{"formula": "tetragonal CuPdTi4", "sg": "P4/mmm", "xc": "BLYP", "DOS near E_F (about ±0.2 eV) [states/eV per atom]": 0.593}
{"formula": "monoclinic C3H9IPb", "sg": "P21/m", "xc": "HSE06+BSE", "E_B of the lowest-lying direct exciton [eV]": 0.873, "excitation energy of the lowest-lying bright excitonic state [eV]": 3.175, "index of refraction n at a wavelength of 589 nm accounting for electron-hole attraction": 2.303}
{"formula": "tetragonal Sn3Te", "sg": "P4/mmm", "xc": "PET-MAD-S 1.6 (machine-learned potential)", "V/N [Å³ per atom]": 30.1}
{"formula": "trigonal GaB2NAs2", "sg": "P3m1", "xc": "hybrid DFT (HSE06)", "second-order elastic constant C33 [GPa]": 366.9, "second-order elastic constant C44 [GPa]": 97.87, "Hill-averaged Poisson ratio": 0.182, "v_L (polycrystal) [km/s]": 7.575, "speed of sound (shear waves, polycrystal) [km/s]": 4.723, "elastic-constant Debye temperature T_D [K]": 658.5}
{"formula": "orthorhombic ordered Ba0.5Ca0.5Mg2Sb2", "sg": "Cmmm", "xc": "BEEF-vdW", "calculated VBM–CBM gap [eV]": 0.40}
{"formula": "monoclinic ordered K0.5Rb0.5CdIrCl6", "sg": "C2", "case": "+2% uniaxial strain along [100]", "xc": "DFT-PBEsol", "V/N [Å³ per atom]": 28.8}
{"formula": "tetragonal GeS2", "sg": "I-42d", "case": "+2% biaxial strain in the (100) plane, other dimensions held", "xc": "DFT (r2SCAN)", "effective mass of electrons [m_0]": 0.82}
{"formula": "triclinic C24H16F4I2N2", "sg": "P-1", "case": "+2.4% uniaxial strain along [010]", "xc": "rVV10", "maximum distance from C to its first-shell neighbors [angstrom]": 1.511, "mean transverse normal strain [%]": -0.930}
{"formula": "monoclinic HgAsP", "sg": "C2", "xc": "hybrid DFT (HSE06)", "remark": "doubtful", "DOS near E_F (about ±0.2 eV) [states/eV per atom]": 0.234}
{"formula": "C22H24O4", "sg": "P-1", "xc": "HSE06+D3(BJ)", "remark": "doubtful: the cell isn't fully relaxed", "effective mass of electrons [m_0]": 3.25}
{"formula": "Au5In", "sg": "P4/mmm", "xc": "PET-OMat-S (machine-learned potential)", "heat of formation [eV/atom]": -0.08}
{"formula": "orthorhombic ordered In0.25Ga0.75As0.25Sb0.75", "sg": "Amm2", "case": "on the lattice of InAl3AsSb3", "xc": "DFT (r2SCAN)", "nearest-neighbor distance averaged over all atoms [angstrom]": 2.593, "Ga-site bond length averaged over the 4 nearest neighbours [angstrom]": 2.641}
{"formula": "tetragonal Al2Mn", "sg": "P4/mmm", "xc": "r2SCAN+SOC", "calculated VBM–CBM gap [eV]": 0.00}
{"formula": "trigonal Sn2TiSc3N2", "sg": "P3m1", "case": "+1.6% biaxial strain in the (0001) plane", "xc": "DFT-PBEsol", "DOS near E_F (about ±0.2 eV) [states/eV per atom]": 0.409, "E(ε) − E(0) [meV per atom]": 7.081, "average of the two in-plane principal stresses (tension taken as positive) [GPa]": 4.333}
{"formula": "La2Cu2Cd", "sg": "Immm", "xc": "DFT-PBEsol", "V/N [Å³ per atom]": 22.6}
{"formula": "rhombohedral Al7Sb5As2", "sg": "R3m", "case": "+2% biaxial strain in the (0001) plane, other dimensions held", "xc": "DFT-PBEsol", "effective mass of electrons [m_0]": 0.14}
{"formula": "tetragonal Mo4W5Ta", "sg": "P4/mmm", "xc": "PET-OMAD-S (machine-learned potential)", "second-order elastic constant C44 [GPa]": 96.58, "Hill-averaged Poisson ratio": 0.330, "v_L (polycrystal) [km/s]": 5.095, "speed of sound (shear waves, polycrystal) [km/s]": 2.565, "elastic-constant Debye temperature T_D [K]": 341.9}
{"formula": "monoclinic C6Cl4S6Os2", "sg": "C2/m", "case": "at 2 GPa", "xc": "r2SCAN+rVV10+SOC", "V/N [Å³ per atom]": 23.2}
{"formula": "rhombohedral ordered In0.2Ga0.2Al0.6P", "sg": "R3m", "xc": "SCAN", "direction-averaged hole mass m_h (harmonic mean) [m_0]": 0.353}
{"formula": "trigonal Cd2MgSSe2", "sg": "P3m1", "xc": "DFT (r2SCAN)", "effective mass of electrons [m_0]": 0.22}
{"formula": "tetragonal V2Se", "sg": "P4/nmm", "case": "+1.6% uniaxial strain along [001]", "xc": "r2SCAN+D3(BJ)", "V/N [Å³ per atom]": 15.7}
{"formula": "orthorhombic GeSc2S4", "sg": "Cccm", "xc": "DFT (LDA)", "remark": "doubtful: it includes the strain energy of another functional's geometry", "energy relative to the I-4m2 ordering [meV per atom]": 10.85}
{"formula": "Si6H22N2O6P2", "sg": "P21/c", "xc": "rVV10", "calculated VBM–CBM gap [eV]": 3.99}
{"formula": "trigonal HfCe2O6", "sg": "P-3m1", "xc": "DFT-PBEsol", "remark": "doubtful: the result may have an error that comes from the set-up or the analysis", "effective mass of electrons [m_0]": 4.84}
{"formula": "orthorhombic CoCu2I4", "sg": "Fmm2", "xc": "DFT (r2SCAN)", "heat of formation [eV/atom]": -0.40}
{"formula": "tetragonal ordered Sr0.2Ca0.8Ag", "sg": "P4/mmm", "xc": "BLYP", "DOS near E_F (about ±0.2 eV) [states/eV per atom]": 0.738}
{"formula": "orthorhombic Li4Y3Ge4", "sg": "Immm", "xc": "DFT-PBEsol", "remark": "without LO-TO splitting", "highest-frequency Γ mode without LO–TO splitting [1/cm]": 482}
{"formula": "orthorhombic MoW5Nb", "sg": "Fmm2", "xc": "DFT-PBEsol", "minimum optical phonon frequency ω_min at the Γ point (imaginary modes negative) [1/cm]": 51.74}
{"formula": "Ti2TaMo", "sg": "P4/mmm", "xc": "MACE-MPA-0 (machine-learned potential)", "second-order elastic constant C44 [GPa]": 34.58, "Hill-averaged Poisson ratio": 0.402, "v_L (polycrystal) [km/s]": 4.397, "speed of sound (shear waves, polycrystal) [km/s]": 1.780, "elastic-constant Debye temperature T_D [K]": 234.6}
{"formula": "CsKSe", "sg": "P4/nmm", "case": "on the lattice of CsTlSe", "xc": "hybrid DFT (HSE06)", "nearest-neighbor distance averaged over all atoms [angstrom]": 3.362, "K-site bond length averaged over the 12 nearest neighbours [angstrom]": 3.683}
{"formula": "tetragonal ZnPdLa2Sb2O2", "sg": "P-4m2", "xc": "DFT (r2SCAN)", "V/N [Å³ per atom]": 21.2}
{"formula": "monoclinic NiAlNa2O4", "sg": "P2/m", "case": "at 4 GPa", "xc": "MACE-MPA-0+D3(BJ) (machine-learned potential)", "remark": "not the ground state", "V/N [Å³ per atom]": 9.4}